Calculated properties

1. germanium, silicon-vacancy complex (SiGe–VGe), net magnetization 1 μB (q = -1), 2 μB (q = -2): DFT-HSE06 (remark: the spin is unsure; the pair isn't bound at some charges) E(-1/-2) - E$_{VBM}$ 0.38 eV, E$_{CBM}$ - E(-1/-2) 0.41 eV
2. ruthenium (P6$_3$/mmc, #194), Ta randomly substituted for Ru, defect-to-lattice-site ratio 6.2:100: DFT-PBEsol closest Ta···Ta contact 2.81 angstrom, d$_{min}$(Ta–Ru) 2.55 angstrom, closest Ru···Ru contact 2.58 angstrom
3. corundum (alumina), germanium–germanium complex (GeAl–GeAl), lowest-energy structure taken separately for each charge: DD-r²SCAN (remark: the pair may not be bound; its two charges lie on unlike sites or axes; not checked against measurements) E(0/-2) - E$_{VBM}$ 7.51 eV, pressure coefficient of ε(0/-2) − E$_V$ 37 meV/GPa, ∂(E$_{CBM}$ − ε(0/-2))/∂P 13 meV/GPa
4. H$_2$O on (211)-oriented rhodium with a preadsorbed MeCp density of 1.7 × 10¹⁴ cm⁻², lateral cell area: 1.78 nm²: rev-vdW-DF2 (remark: the layer rearranges into a lower form than its reference) q$_{Bader}$(ads) 0.00 e, adsorption-induced work function change 0.00 eV, ω$_{max}$ of the adsorbate (harmonic) 3512 cm⁻¹
5. cobalt disilicide (Fm$\bar{3}$m, #225), vacancy-assisted platinum migration, starting from an Pt_Si–V_Si pair, whose minimum-energy arrangement puts Pt on the Co sublattice: DFT-r2SCAN (remark: a structure wasn't relaxed in its final electronic state) net Bader charge of the Pt atom in the transition state -1.19 e, local magnetic moment on Pt in the transition state 0 Bohr magnetons, saddle-point relaxation volume -2.3 Å^3, closest Pt-Si contact in the saddle-point configuration 2.33 angstrom, closest Pt-Co contact in the saddle-point configuration 2.42 angstrom
6. acetylacetone (enol) adsorbed on TiN(111), with a full layer of F in the places of the next N, 1.08 intact molecules per nm²: r²SCAN+rVV10 (remark: an idealized termination) distortion energy of the surface on adsorption 0.01 eV, adsorbate distortion energy 0.01 eV, E$_{int}$ between the deformed adsorbate and surface -0.56 eV, nonlocal dispersion contribution to the adsorption energy -0.41 eV
7. the reaction Hf(NH)F4* + H* → Hf(NH)F3* + HF* on Hf/N-terminated HfN(100): optB88-vdW//rev-vdW-DF2 (remark: the same calculation in rev-vdW-DF2 missed its lab check; freeing the products takes more than this barrier; only an estimate, as no saddle converged; a reactant or product has no intact minimum) E$_a$ relative to separately adsorbed reactants 3.15 eV
8. antipolar Pbca Hf$_{0.5}$Zr$_{0.5}$O$_2$ (100) slab in vacuum (4 cation layers), orientation given in the axes of a 10.0 × 5.2 × 5.1 Å cell, Hf planes alternating with Zr planes, both faces clean: PBEsol on r²SCAN+rVV10 geometries (remark: not checked against measurements; it may have no barrier to the lower form; only metastable) E$_{surf}$ (mean of both faces) 1.8 J/m^2, energy measured from that of the bulk P21/c monoclinic structure 795.4 meV per cation, absolute electrostatic potential energy difference between the vacuum regions on either side of the slab 0.00 eV
9. polar Pca2₁ phase of Hf$_{0.75}$Zr$_{0.25}$O$_2$ with 12.5 cat.% Gd and compensating vacancies on 3.12% of O sites, σ = 0, Hf$_{21}$Zr$_7$Gd$_4$O$_{62}$ SQS (one configuration), homogeneous P reversal through Pbcm, O anions traversing the metal planes: r²SCAN+rVV10 (remark: 4f levels left out) saddle-point volume per cation site 33.69 Å^3, calculated energy gap (at the transition state) 3.7 eV
10. In-Ga-Zn oxide (amorphous, 1:1:2 metal atomic ratio), nearest metal to an H on metal at interstitial H (charge -1): r²SCAN ΔSCF (remark: not checked against measurements; a learned potential made the glass; without the cell's charged background, about 0.2 eV higher per unit of positive charge; some sites include a lasting rearrangement of the glass; most sites probably have a lower form) Zn 2p CLS (min. of 22 Zn sites, site BE minus average Zn BE in the defect-free film) -0.57 eV, Zn 2p binding energy minus its mean over Zn atoms in the defect-free film, highest of 22 sites where the atom in question is Zn 0.71 eV, Zn 2p core-level binding energy shift relative to the Zn average in the defect-free film, averaged over the 16 sites bonded to 3 O and 1 H -0.01 eV, Zn 2p core-level binding energy shift relative to the Zn average in the defect-free film, averaged over the 5 sites bonded to 4 O and 1 H -0.12 eV
11. RhAl thermal ALD on Al/Rh-terminated RhAl(110) using sequential pulses of Rh(acac)3, Al(CH$_3$)$_3$ and H$_2$, doses: 10 Pa for 2 s then 100 Pa for 10 s then 100 Pa for 10 s, with 5 s purges, acac: acetylacetonate: a mean-field microkinetic model on r²SCAN+rVV10//rev-vdW-DF2 (worse than guessing on published processes) (remark: this model missed its lab check; the model has no sink for the precursor's carbon, so any that stays limits growth; no growth of RhAl, with solid Al2O3 favoured; that may be false, as this functional puts deposition too far uphill; not yet steady) net number of Al atoms deposited per unit area per cycle at 200 °C 0.038 atoms/nm²
12. Si$_{0.5}$Ge$_{0.5}$(100)-(2×1) with one F per dimer atom, etch step F2(g) → F (on a further Si and a further Ge) + F (on the site's own Ge), with the surface's Si-Ge parted (the first reaction of F2 near the Ge-Ge back bond of (*Ge)GeF3; once the site has reacted with 2 F2), A = 1.22 nm² per surface cell: r²SCAN+rVV10 (remark: not checked against measurements; one random arrangement of the alloy) binding energy of the reactant on the surface before reaction (negative if bound) -0.16 eV, E(product) − E(separated reactants) -6.15 eV
13. a Si vacancy near the interface of nitrided SiO2 on Si0.75Ge0.25(110) strained to Si, 2.7 Å into the Si0.75Ge0.25 from interface 1, at a site bonded to 2 Ge + 2 Si: TASK (remark: one site in one model; the same calculation in HSE06 missed its lab check) defect transition level (-1/-2) above E$_V$ of Si$_{0.75}$Ge$_{0.25}$ 0.80 eV
14. 4H-SiC (P63mc) with Mg on 6.25% of the C sites (3.0×10²¹ cm⁻³), periodic array of neutral dopants, site beside 4 Si (quasi-cubic), at the undoped r2SCAN lattice, site symmetry 1, no spin-orbit coupling: TASK on r²SCAN geometries (remark: not checked against measurements; the structure may be peculiar to so small a cell; another form is close in energy, and other methods may prefer it) calculated occupied–unoccupied gap of the doped cell on the sampled k-grid 0.367 eV
15. amorphous In-Zn oxide (In:Zn = 2:1), O atom (neighbours Zn at 2.02 Å (which has 4 O), In at 2.17 Å (5 O), In at 2.20 Å (5 O), In at 2.43 Å (6 O)), defect-free, quenched sample 4, 1 eV broadening, energy scale calibrated to ZnO's measured peak: LAK with a full core hole on r²SCAN geometries (remark: such values missed their lab check; a learned potential made the glass) photon energy at which the O K-edge absorption cross section first reaches 0.25 Mb 531.23 eV, O K-edge XAS centroid (528–548 eV) 538.00 eV, O K-edge XAS peak position (1st of 2 peaks) 532.9 eV, O K-edge XAS peak position (peak 2 of 2) 537.5 eV
16. BiSbTe3 (P2/m), interstitial B, an ordered alloy: r²SCAN+rVV10 nearest-neighbour B–Te distance, charge state +3 2.27 angstrom, nearest-neighbour B–Te distance, charge state +1 2.29 angstrom
17. pristine Al(111) slab, band of the Al-O stretch of O bonded to Al and Mo (mixed with the antisymmetric Al-O stretch of O bonded to three Al; one mode per cell) at the reacting site after the step MoO2Cl2 → MoOCl2* + O*, A$_{cell}$ = 1.1 nm²: rev-vdW-DF2 (remark: such values missed their lab check in r2SCAN+rVV10; the product may have lower forms) harmonic vibrational wavenumber ν̃ 614 cm⁻¹
18. H_i in a-In-Al-Zn-O (In:Al:Zn = 3:1:2), Δμ = 0 relative to ½H$_2$, E$_F$ = CBM, sample 2 with 154 atoms: DFT-r2SCAN (remark: a learned potential made the glass; not checked against measurements) formation energy of the energetically most favourable site, charge +1 -1.36 eV, minimum formation energy across sites in the -1 charge state, excluding non-hydride configurations at -1 0.71 eV
19. a free-standing (111) film of 5 cation layers cut from cubic P-43m ZrO2, at -4.5% biaxial strain, bare, held to its symmetry: one-shot HSE06 on r²SCAN+rVV10 orbitals and geometries (remark: not checked against measurements) E$_{rel}$ of the parent bulk at equal strain (ref. unstrained bulk m-phase, P21/c) 224.5 meV per cation
20. near-interfacial H_i defect in an a-Y$_2$O$_3$/a-SiO$_2$ stack, located 5.6 Å inside the amorphous Y$_2$O$_3$ layer from interface 2, coordinated by 1 O + 1 Y at charge +1 and by 4 Y at charge -2: DFT-HSE06 (remark: one site in one model; a metastable level; the H stays a proton, with its electrons on the stack's own atoms; this method missed its lab check; includes rebonding) vertical CTL (+1 → 0) referenced to the VBM of a-Y$_2$O$_3$ 5.19 eV, E$_{relax}$ after vertical transition (+1 → 0) 1.34 eV, vertical CTL (0 → +1) referenced to the VBM of a-Y$_2$O$_3$ 2.54 eV, E$_{relax}$ after vertical transition (0 → +1) 1.31 eV, 1D configuration coordinate offset ΔQ, charge states +1/0 5.9 amu^½ Å
21. silicon, selenium–tin complex (SeSi–SnSi), net magnetization 1 μB (q = +1), 0 μB (q = 0): DFT-r2SCAN (remark: this method missed its lab check) E(+1/0) - E$_{VBM}$ 0.62 eV, donor ionization energy (+1/0) 0.15 eV
22. amorphous Ga-Zn oxide (Ga:Zn = 1:1), Ga atom (bonded to 4 O at 1.83 to 1.90 Å), defect-free, quenched sample 8: DFT-r2SCAN (remark: such values missed their lab check; a learned potential made the glass; the sign means little, as η is near 1) ⁷¹Ga quadrupolar coupling constant C_Q 13.6 MHz, asymmetry parameter of the nuclear quadrupole interaction 0.90
23. XeF$_2$/MgO(100) adsorption system with a bare substrate, coverage 0.71 per nm², reacted: split into Xe (unbound) and 2 × F (on Mg), 2 Xe-F bonds opened: RPBE-D3//r²SCAN+rVV10 (remark: not checked against measurements; other products may be lower) reactive adsorption energy relative to the gas-phase molecule (negative = exothermic) -0.98 eV
24. the gas-phase abstraction Ir(acac)3 + CH3 → Ir(CH3C(O)CHC(CH2)O)(acac)2 + CH4, acac: acetylacetonate: ωB97M-V//ωB97X-D3(BJ) (remark: this method missed its lab check on transition metals' reaction enthalpies) ΔH$_{rxn}$ at 298 K -43.1 kJ mol⁻¹, Gibbs free energy of the products relative to the reactants at 100 °C and 1 bar -43.9 kJ mol⁻¹, Gibbs free energy of the products relative to the reactants at 200 °C and 1 bar -44.4 kJ mol⁻¹, Gibbs free energy of the products relative to the reactants at 300 °C and 1 bar -44.9 kJ mol⁻¹, Gibbs free energy of the products relative to the reactants at 400 °C and 1 bar -45.3 kJ mol⁻¹
25. monoclinic hafnium oxide, indium–titanium complex (InHf–TiHf), lowest-energy structure taken separately for each charge: DD-r²SCAN (remark: not checked against measurements) lowest of the three principal elastic dipole components, charge -1, Fermi level pinned to the VBM (positive = lattice dilation) -7.2 eV, middle eigenvalue of the elastic dipole tensor, charge state -1, E$_F$ at the valence band maximum (positive for lattice expansion) -0.7 eV, largest elastic dipole eigenvalue at charge -1, Fermi energy at the valence-band maximum (positive if the lattice expands) 1.2 eV
26. aqueous wet-etch step in which two HF together break the Si-N bond of the SiCN model Si(CH$_3$)(NH$_2$)$_2$-NHSiH$_3$, reactants plus 3 explicit H2O, preformed etchant complex conc. 1 M, associative mechanism: r²SCAN-D4/SMD//B3LYP-D4 (remark: this method missed its lab check) ΔG of adduct intermediate IM4 with respect to the separate reactants at 25 °C -63.4 kJ mol⁻¹, Gibbs free energy of TS5 (H transfer) relative to the separated reactants at 25 °C -55.7 kJ mol⁻¹, Gibbs free energy of the fifth intermediate (adduct) relative to the separated reactants at 25 °C -50.4 kJ mol⁻¹, Gibbs free energy of TS6 (Si-N bond cleavage) relative to the separated reactants at 25 °C -46.4 kJ mol⁻¹, Gibbs free energy change from the separated reactants to the product complex at 25 °C -112.6 kJ mol⁻¹
27. O-vacancy–N complex near the interface of SiO$_2$ on the basal polar faces of 4H-SiC, 0.9 Å deep in amorphous SiO$_2$ measured from interface 1, SiO$_2$ on the (0001) Si face of 4H-SiC: DFT-r2SCAN (remark: one site in one model; not checked against measurements) ΔE$_{pass}$ (molecular N$_2$ reference, E$_F$ at 4H-SiC midgap, negative if exothermic) -1.01 eV, passivation energy using NH$_3$, liberating 3/2 H$_2$, negative when exothermic, with E$_F$ at gap centre of 4H-SiC -0.02 eV
28. single Mg interstitial in amorphous SiOₓ, x = 1.75, 0 charge state, average over supercells: r²SCAN+rVV10 on r²SCAN geometries (remark: not checked against measurements; the glass is a bond-switching model; an electronic state is unsure) diffusion barrier for 10 Å of travel starting at the global-minimum site 2.72 eV
29. carbon (Fd$\bar{3}$m, #227), substitutional tungsten (WC), charge 0, spin 1, about Td symmetry, nucleus: C with 4 C at 1.50 to 1.56 Å, 2.59 Å from the atom with the most spin, mean of 12 alike: r²SCAN on HSE06 geometries (remark: in a test radical the isotropic part was over 25% off the all-electron value) A$_{iso}$(¹³C) 27.1 MHz, dipolar part of the ¹³C hyperfine interaction, (A∥ − A$_{iso}$)/2 1.70 MHz
30. gallium nitride, niobium dopant on a gallium site (NbGa), defect charge +1, electron spin 1/2, point symmetry ~C1: r²SCAN on HSE06 geometries total spin population on the Ga atoms 0.10 electrons, total spin population on the N atoms 0.17 electrons, total spin population on the Nb atoms 0.73 electrons
31. rutile titanium dioxide, rhodium dopant on a titanium site (RhTi), net magnetization 1 μB (q = 0), 0 μB (q = -1): HISS (remark: depends on the cell's size; such barriers missed their lab check, and real ones can be far lower) classical barrier for electron capture at charge state 0 (configuration-coordinate diagram) 1.11 eV, activation barrier for capture of an electron at charge 0, Marcus model 1.09 eV
32. Rh$_4$La$_3$Ge$_4$ (Immm, #71), r²SCAN geometry, a < b < c setting: DFT-PBEsol average carrier speed at the Fermi level 3.66 ×10⁵ m/s